Relaxed structures from a DFT study of Pt on Ti's site at the top of the slip by 1/3[-12-10] on (10-10) in Ti (P63/mmc)

They can include metastable forms and reference structures, such as a clean host or a free molecule. Learned potentials proposed many of the starting structures, and made any amorphous part.

A guest at one site (PtTi143, net moment 1.8 μB), relaxed in r2SCAN with the slip held:
144
Lattice="5.8718 -9.2776 0 5.8718 9.2776 0 0.4404 0 23.0666" pbc="T T T"
Ti 5.873 -5.799 0.775
Ti 2.936 -1.161 0.772
Ti 5.871 -1.161 0.772
Ti 8.807 -1.158 0.776
Ti 2.936 3.481 0.772
Ti 5.871 3.48 0.772
Ti 8.807 3.477 0.776
Ti 5.873 8.119 0.775
Ti 4.406 -3.485 1.643
Ti 7.34 -3.474 1.648
Ti 1.468 1.16 1.637
Ti 4.406 1.16 1.64
Ti 10.272 1.16 1.649
Ti 4.406 5.805 1.643
Ti 7.34 5.793 1.648
Ti 7.336 1.16 1.652
Ti 4.404 -5.803 3.325
Ti 7.339 -5.798 3.309
Ti 1.468 -1.16 3.309
Ti 4.407 -1.165 3.301
Ti 7.337 -1.155 3.329
Ti 10.275 -1.156 3.325
Ti 4.407 3.484 3.301
Ti 7.337 3.474 3.329
Ti 5.873 -8.118 4.201
Ti 2.941 -3.496 4.203
Ti 5.875 -3.478 4.213
Ti 8.813 -3.463 4.203
Ti 2.944 1.16 4.187
Ti 5.852 1.16 4.22
Ti 8.801 1.16 4.227
Ti 5.875 5.797 4.213
Ti 2.943 -1.182 5.811
Ti 2.943 3.502 5.811
Ti 5.873 -5.799 5.852
Ti 5.864 -1.155 5.856
Ti 8.808 -1.15 5.876
Ti 5.864 3.474 5.856
Ti 8.808 3.469 5.876
Ti 5.873 8.118 5.852
Ti 1.496 1.16 6.706
Ti 4.423 -3.467 6.792
Ti 7.348 -3.484 6.782
Ti 4.335 1.16 6.797
Ti 7.301 1.16 6.803
Ti 10.3 1.16 6.785
Ti 4.423 5.786 6.792
Ti 7.348 5.804 6.782
Ti 7.418 -5.849 8.328
Ti 1.546 -1.109 8.328
Ti 7.299 -1.147 8.338
Ti 7.299 3.467 8.338
Ti 4.439 -5.805 8.351
Ti 10.311 -1.153 8.351
Ti 4.331 -1.132 8.378
Ti 4.331 3.451 8.378
Ti 2.947 -3.485 9.348
Ti 8.819 -3.473 9.348
Ti 5.824 -8.118 9.417
Ti 5.916 -3.475 9.399
Pt 2.833 1.16 9.437
Ti 8.822 1.16 9.361
Ti 5.916 5.794 9.399
Ti 5.898 1.16 9.543
Ti 4.842 -5.806 11.004
Ti 7.761 -5.75 10.982
Ti 1.889 -1.209 10.982
Ti 7.751 -1.158 10.979
Ti 10.714 -1.152 11.004
Ti 7.751 3.477 10.979
Ti 4.895 -1.178 11.077
Ti 4.895 3.498 11.077
Ti 3.454 1.16 11.876
Ti 6.329 -8.118 12.04
Ti 3.345 -3.482 12.037
Ti 9.217 -3.476 12.037
Ti 9.242 1.16 12.042
Ti 6.29 -3.482 12.066
Ti 6.331 1.16 12.124
Ti 6.29 5.802 12.066
Ti 6.304 -5.8 13.608
Ti 9.239 -1.166 13.607
Ti 3.375 -1.133 13.573
Ti 3.375 3.453 13.573
Ti 9.239 3.485 13.607
Ti 6.304 8.119 13.608
Ti 6.331 -1.172 13.653
Ti 6.331 3.492 13.653
Ti 4.826 -3.471 14.541
Ti 1.919 1.16 14.491
Ti 4.843 1.16 14.541
Ti 10.722 1.16 14.534
Ti 4.826 5.79 14.541
Ti 7.783 -3.496 14.552
Ti 7.795 1.16 14.569
Ti 7.783 5.815 14.552
Ti 4.841 -5.798 16.176
Ti 7.785 -5.812 16.171
Ti 4.836 -1.16 16.182
Ti 7.786 -1.167 16.193
Ti 10.713 -1.16 16.176
Ti 1.913 -1.146 16.171
Ti 4.836 3.479 16.182
Ti 7.786 3.486 16.193
Ti 6.314 -8.118 17.058
Ti 3.372 -3.478 17.078
Ti 6.31 -3.481 17.062
Ti 9.244 -3.481 17.078
Ti 3.381 1.16 17.064
Ti 6.311 1.16 17.068
Ti 9.254 1.16 17.079
Ti 6.31 5.801 17.062
Ti 6.312 -5.799 18.738
Ti 3.374 -1.156 18.743
Ti 6.311 -1.161 18.743
Ti 9.251 -1.161 18.748
Ti 3.374 3.475 18.743
Ti 6.311 3.481 18.743
Ti 9.251 3.48 18.748
Ti 6.312 8.119 18.738
Ti 4.844 -3.478 19.614
Ti 7.779 -3.479 19.615
Ti 1.907 1.16 19.609
Ti 4.846 1.16 19.613
Ti 7.78 1.16 19.612
Ti 10.718 1.16 19.615
Ti 4.844 5.798 19.614
Ti 7.779 5.798 19.615
Ti 4.846 -5.798 21.296
Ti 7.779 -5.8 21.294
Ti 1.907 -1.158 21.294
Ti 4.844 -1.16 21.295
Ti 7.78 -1.16 21.296
Ti 10.717 -1.16 21.296
Ti 4.844 3.48 21.295
Ti 7.78 3.48 21.296
Ti 6.31 -8.118 22.159
Ti 3.375 -3.481 22.159
Ti 6.313 -3.48 22.159
Ti 9.247 -3.477 22.159
Ti 3.377 1.16 22.156
Ti 6.314 1.16 22.159
Ti 9.247 1.16 22.159
Ti 6.313 5.799 22.159

A guest at one site (PtTi143, net moment 1.9 μB), relaxed in r2SCAN with the slip held:
144
Lattice="5.8718 -9.2776 0 5.8718 9.2776 0 0.4404 0 23.0666" pbc="T T T"
Ti 5.862 -5.799 0.78
Ti 2.933 -1.154 0.775
Ti 5.878 -1.162 0.781
Ti 8.805 -1.165 0.775
Ti 2.943 3.479 0.787
Ti 5.864 3.479 0.784
Ti 8.811 3.479 0.777
Ti 5.878 8.12 0.781
Ti 4.4 -3.465 1.65
Ti 10.271 1.146 1.65
Ti 7.34 1.162 1.643
Ti 7.34 5.796 1.643
Ti 7.343 -3.494 1.654
Ti 1.471 1.175 1.654
Ti 4.405 1.157 1.659
Ti 4.405 5.801 1.659
Ti 4.403 -5.799 3.299
Ti 1.478 -1.164 3.301
Ti 4.403 -1.151 3.346
Ti 7.349 -1.155 3.301
Ti 10.275 -1.168 3.346
Ti 4.396 3.479 3.332
Ti 7.337 3.479 3.321
Ti 7.333 -5.799 3.36
Ti 5.878 -8.126 4.197
Ti 2.937 -3.475 4.21
Ti 5.878 -3.471 4.197
Ti 8.794 -3.498 4.226
Ti 2.922 1.179 4.226
Ti 5.878 1.165 4.215
Ti 8.809 1.156 4.21
Ti 5.878 5.793 4.215
Ti 5.788 -5.799 5.784
Ti 5.918 -1.191 5.843
Ti 8.788 -1.205 5.849
Ti 2.916 -1.115 5.849
Ti 8.791 3.479 5.841
Ti 5.918 8.149 5.843
Ti 2.984 3.479 5.936
Ti 5.871 3.479 5.879
Ti 4.368 -3.439 6.743
Ti 10.24 1.119 6.743
Ti 4.453 1.135 6.773
Ti 7.349 1.141 6.767
Ti 4.453 5.823 6.773
Ti 7.349 5.818 6.767
Ti 7.317 -3.603 6.864
Ti 1.445 1.284 6.864
Ti 4.506 -5.799 8.273
Ti 7.365 -1.193 8.305
Ti 1.493 -1.126 8.305
Ti 7.363 3.479 8.319
Ti 4.44 -1.163 8.357
Ti 10.311 -1.156 8.357
Ti 4.318 3.479 8.364
Pt 7.178 -5.799 8.473
Ti 8.803 -3.453 9.296
Ti 2.931 1.134 9.296
Ti 5.85 -8.156 9.398
Ti 2.965 -3.51 9.369
Ti 5.85 -3.441 9.398
Ti 5.869 1.216 9.423
Ti 8.837 1.19 9.369
Ti 5.869 5.742 9.423
Ti 4.83 -5.799 10.952
Ti 7.8 -5.799 10.951
Ti 4.843 -1.153 11.014
Ti 7.751 -1.184 10.967
Ti 10.715 -1.167 11.014
Ti 1.879 -1.135 10.967
Ti 7.783 3.479 10.985
Ti 4.896 3.479 11.092
Ti 3.368 -3.473 12.042
Ti 9.247 -3.498 11.98
Ti 3.375 1.178 11.98
Ti 9.24 1.154 12.042
Ti 6.301 -8.116 12.054
Ti 6.301 -3.481 12.054
Ti 6.333 1.156 12.074
Ti 6.333 5.803 12.074
Ti 6.303 -5.799 13.603
Ti 6.314 -1.162 13.615
Ti 9.24 -1.177 13.59
Ti 3.368 -1.143 13.59
Ti 3.366 3.479 13.608
Ti 6.339 3.479 13.649
Ti 9.255 3.479 13.603
Ti 6.314 8.121 13.615
Ti 4.841 -3.47 14.545
Ti 7.78 -3.484 14.531
Ti 1.908 1.165 14.531
Ti 4.841 1.169 14.53
Ti 10.712 1.151 14.545
Ti 4.841 5.789 14.53
Ti 7.788 1.156 14.56
Ti 7.788 5.802 14.56
Ti 4.843 -5.799 16.176
Ti 7.777 -5.799 16.177
Ti 1.911 -1.153 16.179
Ti 4.839 -1.154 16.176
Ti 7.783 -1.167 16.179
Ti 10.711 -1.165 16.176
Ti 4.843 3.479 16.184
Ti 7.79 3.479 16.195
Ti 6.312 -8.12 17.07
Ti 3.379 -3.477 17.082
Ti 6.312 -3.477 17.07
Ti 9.247 -3.482 17.068
Ti 3.375 1.163 17.068
Ti 6.311 1.16 17.067
Ti 9.25 1.157 17.082
Ti 6.311 5.798 17.067
Ti 6.31 -5.799 18.742
Ti 3.375 -1.155 18.744
Ti 6.313 -1.159 18.742
Ti 9.247 -1.164 18.744
Ti 3.375 3.479 18.746
Ti 6.312 3.479 18.747
Ti 6.313 8.117 18.742
Ti 9.253 3.479 18.751
Ti 4.845 -3.475 19.619
Ti 7.779 -3.482 19.617
Ti 1.907 1.162 19.617
Ti 4.845 1.16 19.616
Ti 7.78 1.161 19.617
Ti 10.717 1.156 19.619
Ti 4.845 5.799 19.616
Ti 7.78 5.798 19.617
Ti 4.847 -5.799 21.295
Ti 7.779 -5.799 21.307
Ti 1.909 -1.16 21.296
Ti 4.845 -1.159 21.302
Ti 7.781 -1.159 21.296
Ti 10.716 -1.161 21.302
Ti 4.843 3.479 21.298
Ti 7.778 3.479 21.303
Ti 6.314 -8.119 22.166
Ti 3.377 -3.479 22.162
Ti 6.314 -3.478 22.166
Ti 9.249 -3.482 22.165
Ti 3.377 1.162 22.165
Ti 6.309 1.16 22.165
Ti 9.249 1.159 22.162
Ti 6.309 5.798 22.165

A guest at one site (PtTi143, net moment 0.9 μB), relaxed in r2SCAN with the slip held:
144
Lattice="5.8718 -9.2776 0 5.8718 9.2776 0 0.4404 0 23.0666" pbc="T T T"
Ti 5.87 -5.799 0.77
Ti 2.938 -1.157 0.77
Ti 5.871 -1.159 0.788
Ti 8.809 -1.161 0.779
Ti 2.938 3.477 0.77
Ti 5.871 3.479 0.788
Ti 8.809 3.48 0.779
Ti 5.87 8.119 0.77
Ti 7.341 -3.468 1.641
Ti 1.47 1.16 1.645
Ti 10.271 1.16 1.648
Ti 7.341 5.787 1.641
Ti 4.401 -3.474 1.654
Ti 4.404 1.16 1.654
Ti 7.343 1.16 1.657
Ti 4.401 5.793 1.654
Ti 4.404 -5.797 3.315
Ti 7.339 -5.763 3.289
Ti 1.467 -1.195 3.289
Ti 10.276 -1.162 3.315
Ti 4.398 -1.148 3.33
Ti 7.346 -1.139 3.339
Ti 4.398 3.468 3.33
Ti 7.346 3.458 3.339
Ti 5.911 -8.118 4.146
Ti 2.943 -3.471 4.218
Ti 5.864 -3.47 4.203
Ti 8.814 -3.487 4.218
Ti 2.877 1.16 4.176
Ti 5.844 1.16 4.239
Ti 8.858 1.16 4.246
Ti 5.864 5.79 4.203
Ti 5.883 -5.826 5.843
Ti 5.883 8.146 5.843
Ti 5.865 -1.155 5.857
Ti 8.821 -1.156 5.852
Ti 2.918 -1.128 5.89
Ti 2.918 3.448 5.89
Ti 5.865 3.475 5.857
Ti 8.821 3.476 5.852
Ti 7.315 -3.529 6.743
Pt 1.454 1.16 6.678
Ti 7.315 5.848 6.743
Ti 4.407 -3.463 6.762
Ti 7.341 1.16 6.778
Ti 4.407 5.782 6.762
Ti 4.44 1.16 6.852
Ti 10.295 1.16 6.877
Ti 7.314 -5.804 8.271
Ti 1.443 -1.154 8.271
Ti 7.349 -1.152 8.301
Ti 7.349 3.471 8.301
Ti 4.374 -5.742 8.384
Ti 4.45 -1.172 8.437
Ti 10.246 -1.216 8.384
Ti 4.45 3.492 8.437
Ti 2.858 1.16 9.176
Ti 8.768 -3.512 9.307
Ti 2.896 -3.447 9.307
Ti 5.866 -8.118 9.369
Ti 8.83 1.16 9.366
Ti 5.922 -3.478 9.456
Ti 5.912 1.16 9.483
Ti 5.922 5.798 9.456
Ti 7.757 -5.849 10.882
Ti 7.747 -1.187 10.935
Ti 1.885 -1.109 10.882
Ti 7.747 3.507 10.935
Ti 4.852 -5.801 11.053
Ti 4.893 -1.158 11.117
Ti 10.724 -1.158 11.053
Ti 4.893 3.478 11.117
Ti 6.311 -8.118 12.038
Ti 3.355 -3.467 11.997
Ti 9.227 -3.491 11.997
Ti 3.387 1.16 11.955
Ti 9.209 1.16 12.045
Ti 6.33 -3.498 12.096
Ti 6.347 1.16 12.118
Ti 6.33 5.817 12.096
Ti 6.323 -5.81 13.624
Ti 9.23 -1.171 13.603
Ti 3.358 -1.149 13.598
Ti 3.358 3.468 13.598
Ti 9.23 3.49 13.603
Ti 6.323 8.129 13.624
Ti 6.338 -1.163 13.65
Ti 6.338 3.482 13.65
Ti 4.84 -3.474 14.528
Ti 1.916 1.16 14.528
Ti 4.839 1.16 14.528
Ti 10.707 1.16 14.528
Ti 4.84 5.794 14.528
Ti 7.784 -3.487 14.558
Ti 7.789 1.16 14.582
Ti 7.784 5.806 14.558
Ti 4.838 -5.798 16.172
Ti 7.784 -5.806 16.186
Ti 1.912 -1.152 16.186
Ti 4.84 -1.159 16.178
Ti 7.787 -1.165 16.202
Ti 10.71 -1.16 16.172
Ti 4.84 3.478 16.178
Ti 7.787 3.485 16.202
Ti 6.309 -8.118 17.061
Ti 3.38 -3.476 17.077
Ti 6.308 -3.481 17.068
Ti 9.252 -3.482 17.077
Ti 3.379 1.16 17.072
Ti 6.309 1.16 17.072
Ti 9.253 1.16 17.087
Ti 6.308 5.8 17.068
Ti 6.309 -5.8 18.741
Ti 3.378 -1.157 18.747
Ti 6.311 -1.161 18.747
Ti 3.378 3.477 18.747
Ti 6.311 3.481 18.747
Ti 6.309 8.12 18.741
Ti 9.252 -1.163 18.751
Ti 9.252 3.482 18.751
Ti 4.845 -3.477 19.619
Ti 7.779 -3.479 19.614
Ti 1.908 1.16 19.613
Ti 4.846 1.16 19.618
Ti 7.78 1.16 19.618
Ti 10.716 1.16 19.618
Ti 4.845 5.797 19.619
Ti 7.779 5.798 19.614
Ti 4.847 -5.799 21.299
Ti 7.779 -5.796 21.298
Ti 1.907 -1.162 21.298
Ti 4.843 -1.158 21.301
Ti 7.779 -1.159 21.3
Ti 10.719 -1.16 21.299
Ti 4.843 3.477 21.301
Ti 7.779 3.478 21.3
Ti 6.315 -8.118 22.161
Ti 3.378 -3.481 22.161
Ti 6.31 -3.474 22.164
Ti 9.25 -3.477 22.161
Ti 3.374 1.16 22.16
Ti 6.311 1.16 22.171
Ti 9.249 1.16 22.166
Ti 6.31 5.793 22.164

A guest at one site (PtTi143), relaxed in r2SCAN with the slip held:
144
Lattice="5.8718 -9.2776 0 5.8718 9.2776 0 0.4404 0 23.0666" pbc="T T T"
Ti 5.884 -5.799 0.711
Ti 5.86 3.479 0.71
Ti 5.872 -1.159 0.797
Ti 8.808 -1.218 0.763
Ti 2.936 -1.102 0.763
Pt 2.935 3.479 0.804
Ti 8.808 3.479 0.77
Ti 5.872 8.118 0.797
Ti 4.406 -3.483 1.631
Ti 7.364 -3.491 1.626
Ti 1.492 1.172 1.626
Ti 4.38 1.173 1.626
Ti 7.338 1.164 1.631
Ti 10.278 1.164 1.631
Ti 4.38 5.786 1.626
Ti 7.338 5.794 1.631
Ti 4.437 -5.799 3.282
Ti 7.399 -5.799 3.329
Ti 1.472 -1.164 3.304
Ti 4.4 -1.164 3.304
Ti 7.344 -1.155 3.304
Ti 10.272 -1.155 3.304
Ti 4.345 3.479 3.33
Ti 7.307 3.479 3.282
Ti 5.879 -8.115 4.188
Ti 2.936 -3.499 4.185
Ti 5.879 -3.482 4.188
Ti 8.808 -3.445 4.244
Ti 2.936 1.126 4.244
Ti 5.865 1.163 4.187
Ti 8.808 1.18 4.185
Ti 5.865 5.795 4.187
Ti 5.88 -5.799 5.825
Ti 2.936 -1.173 5.845
Ti 5.872 -1.16 5.828
Ti 8.808 -1.147 5.845
Ti 2.935 3.479 5.839
Ti 5.864 3.479 5.824
Ti 8.808 3.479 5.825
Ti 5.872 8.118 5.828
Ti 4.405 -3.483 6.759
Ti 7.336 -3.478 6.784
Ti 1.465 1.158 6.784
Ti 4.407 1.158 6.784
Ti 7.338 1.162 6.759
Ti 10.277 1.163 6.759
Ti 4.407 5.8 6.784
Ti 7.338 5.796 6.759
Ti 4.405 -5.799 8.332
Ti 7.338 -5.799 8.34
Ti 1.466 -1.166 8.339
Ti 4.407 -1.166 8.338
Ti 7.338 -1.154 8.339
Ti 10.279 -1.153 8.338
Ti 4.404 3.479 8.338
Ti 7.338 3.479 8.329
Ti 5.871 -8.117 9.384
Ti 2.935 -3.484 9.379
Ti 5.871 -3.48 9.384
Ti 8.808 -3.476 9.385
Ti 2.936 1.157 9.385
Ti 5.874 1.163 9.386
Ti 8.807 1.164 9.379
Ti 5.874 5.795 9.386
Ti 4.845 -5.799 11.006
Ti 7.784 -5.799 11.012
Ti 1.908 -1.163 11.007
Ti 4.844 -1.162 11.007
Ti 7.78 -1.156 11.007
Ti 10.715 -1.157 11.007
Ti 4.844 3.479 11.01
Ti 7.777 3.479 11.001
Ti 3.376 -3.482 12.048
Ti 9.248 1.162 12.048
Ti 6.314 -8.119 12.052
Ti 6.314 -3.478 12.052
Ti 9.249 -3.48 12.053
Ti 3.377 1.161 12.053
Ti 6.309 1.159 12.053
Ti 6.309 5.799 12.053
Ti 6.313 -5.799 13.621
Ti 3.376 -1.16 13.618
Ti 6.312 -1.16 13.623
Ti 9.248 -1.16 13.618
Ti 3.377 3.479 13.629
Ti 6.312 3.479 13.621
Ti 9.248 3.479 13.624
Ti 6.312 8.118 13.623
Ti 4.846 -3.479 14.55
Ti 10.718 1.159 14.55
Ti 7.78 -3.481 14.556
Ti 1.909 1.162 14.556
Ti 4.844 1.162 14.557
Ti 7.779 1.159 14.55
Ti 4.844 5.796 14.557
Ti 7.779 5.8 14.55
Ti 4.851 -5.799 16.193
Ti 7.777 -5.799 16.203
Ti 1.913 -1.159 16.191
Ti 4.84 -1.159 16.191
Ti 7.784 -1.161 16.191
Ti 10.712 -1.16 16.191
Ti 4.849 3.479 16.203
Ti 7.773 3.479 16.193
Ti 6.315 -8.124 17.084
Ti 3.376 -3.481 17.074
Ti 6.315 -3.473 17.084
Ti 9.248 -3.494 17.088
Ti 3.376 1.175 17.088
Ti 6.31 1.153 17.084
Ti 9.248 1.162 17.074
Ti 6.31 5.805 17.084
Ti 3.376 -1.151 18.734
Ti 9.248 -1.168 18.734
Ti 6.313 -5.799 18.757
Ti 6.312 -1.16 18.775
Ti 3.377 3.479 18.803
Ti 6.311 3.479 18.756
Ti 9.248 3.479 18.753
Ti 6.312 8.118 18.775
Ti 4.835 -3.476 19.611
Ti 7.784 -3.488 19.63
Ti 1.912 1.169 19.63
Ti 4.841 1.168 19.63
Ti 7.79 1.156 19.611
Ti 10.706 1.156 19.611
Ti 4.841 5.79 19.63
Ti 7.79 5.802 19.611
Ti 4.845 -5.799 21.298
Ti 7.807 -1.176 21.298
Ti 10.689 -1.176 21.298
Ti 1.936 -1.143 21.298
Ti 4.817 -1.143 21.298
Ti 4.894 3.479 21.35
Ti 7.779 3.479 21.298
Ti 7.731 -5.799 21.351
Ti 6.277 -8.155 22.136
Ti 6.277 -3.442 22.136
Ti 6.347 1.122 22.136
Ti 6.347 5.836 22.136
Ti 3.376 -3.48 22.152
Ti 9.249 -3.52 22.203
Ti 3.377 1.201 22.203
Ti 9.248 1.161 22.152

A guest at one site (PtTi143), relaxed in r2SCAN with the slip held:
144
Lattice="5.8718 -9.2776 0 5.8718 9.2776 0 0.4404 0 23.0666" pbc="T T T"
Ti 5.837 3.479 0.738
Ti 8.843 3.479 0.739
Ti 5.933 -5.799 0.789
Ti 2.932 -1.164 0.762
Ti 5.877 -1.156 0.762
Ti 8.803 -1.156 0.762
Ti 2.873 3.479 0.787
Ti 5.877 8.114 0.762
Ti 4.411 -3.483 1.627
Ti 4.396 1.163 1.626
Ti 7.34 1.182 1.625
Ti 10.283 1.163 1.627
Ti 4.396 5.795 1.626
Ti 7.34 5.776 1.625
Ti 7.34 -3.444 1.682
Ti 1.468 1.125 1.682
Ti 4.41 -5.799 3.299
Ti 7.339 -5.799 3.313
Ti 1.468 -1.172 3.318
Ti 4.404 -1.16 3.302
Ti 10.276 -1.159 3.302
Ti 7.34 -1.147 3.318
Ti 4.397 3.479 3.298
Ti 7.34 3.479 3.301
Ti 5.869 -8.118 4.214
Ti 2.938 -3.482 4.193
Ti 5.869 -3.479 4.214
Ti 8.81 -3.478 4.214
Ti 2.939 1.159 4.214
Ti 5.869 1.162 4.192
Ti 8.81 1.162 4.193
Ti 5.869 5.796 4.192
Ti 5.873 -5.799 5.843
Ti 2.939 -1.166 5.84
Ti 5.87 -1.154 5.84
Ti 8.811 -1.154 5.84
Ti 2.934 3.479 5.841
Ti 5.868 3.479 5.83
Ti 8.81 3.479 5.832
Ti 5.87 8.112 5.84
Ti 4.405 -3.48 6.774
Ti 7.34 -3.476 6.775
Ti 1.469 1.157 6.775
Ti 4.403 1.16 6.774
Ti 7.339 1.163 6.768
Ti 10.277 1.161 6.774
Ti 4.403 5.799 6.774
Ti 7.339 5.795 6.768
Ti 4.399 -5.799 8.345
Ti 7.341 -5.799 8.347
Ti 1.469 -1.161 8.342
Ti 4.404 -1.16 8.342
Ti 7.341 -1.158 8.342
Ti 10.276 -1.159 8.342
Ti 4.407 3.479 8.338
Ti 7.337 3.479 8.337
Ti 5.871 -8.116 9.388
Ti 2.933 -3.478 9.383
Ti 5.871 -3.481 9.388
Ti 8.81 -3.481 9.393
Ti 2.939 1.162 9.393
Ti 5.872 1.158 9.385
Ti 8.805 1.159 9.383
Ti 5.872 5.8 9.385
Ti 4.849 -5.799 11.015
Ti 7.783 -5.799 11.022
Ti 1.908 -1.16 11.01
Ti 4.844 -1.159 11.012
Ti 7.78 -1.159 11.01
Ti 10.715 -1.16 11.012
Ti 4.84 3.479 11.006
Ti 7.78 3.479 11.01
Ti 3.378 -3.479 12.049
Ti 9.25 1.16 12.049
Ti 6.314 -8.116 12.056
Ti 6.314 -3.481 12.056
Ti 9.248 -3.481 12.06
Ti 3.376 1.161 12.06
Ti 6.309 1.16 12.051
Ti 6.309 5.799 12.051
Ti 6.309 -5.799 13.637
Ti 3.373 -1.159 13.624
Ti 6.315 -1.162 13.624
Ti 9.245 -1.16 13.624
Ti 3.381 3.479 13.636
Ti 6.306 3.479 13.624
Ti 9.253 3.479 13.626
Ti 6.315 8.12 13.624
Ti 7.78 1.161 14.546
Ti 7.78 5.797 14.546
Ti 4.845 -3.473 14.556
Ti 7.781 -3.495 14.562
Ti 1.909 1.175 14.562
Ti 4.843 1.153 14.558
Ti 10.717 1.154 14.556
Ti 4.843 5.805 14.558
Ti 4.845 -5.799 16.195
Ti 7.781 -5.799 16.245
Ti 1.908 -1.153 16.172
Ti 4.844 -1.16 16.215
Ti 7.78 -1.166 16.172
Ti 10.716 -1.159 16.215
Ti 4.844 3.479 16.195
Ti 7.78 3.479 16.191
Ti 6.316 -8.11 17.086
Ti 3.367 -3.476 17.068
Ti 6.316 -3.487 17.086
Ti 9.245 -3.487 17.087
Ti 3.373 1.167 17.087
Ti 6.322 1.157 17.069
Ti 9.239 1.156 17.068
Ti 6.322 5.802 17.069
Ti 6.34 -1.177 18.747
Ti 9.221 -1.176 18.747
Ti 3.349 -1.143 18.747
Ti 6.311 3.479 18.747
Ti 9.249 3.479 18.746
Ti 6.34 8.135 18.747
Ti 6.26 -5.799 18.796
Ti 3.429 3.479 18.796
Ti 4.808 -3.44 19.594
Ti 4.88 1.12 19.594
Ti 10.68 1.121 19.594
Ti 7.78 1.161 19.609
Ti 4.88 5.838 19.594
Ti 7.78 5.797 19.609
Ti 7.781 -3.522 19.657
Ti 1.909 1.202 19.657
Ti 4.856 -5.799 21.231
Ti 4.832 3.479 21.23
Pt 7.778 -5.799 21.316
Ti 4.845 -1.16 21.324
Ti 7.781 -1.218 21.285
Ti 10.716 -1.159 21.324
Ti 1.909 -1.102 21.285
Ti 7.781 3.479 21.294
Ti 6.338 -8.102 22.142
Ti 3.378 -3.483 22.147
Ti 6.338 -3.495 22.142
Ti 9.223 -3.495 22.141
Ti 3.351 1.175 22.141
Ti 6.31 1.163 22.146
Ti 9.25 1.164 22.147
Ti 6.31 5.795 22.146
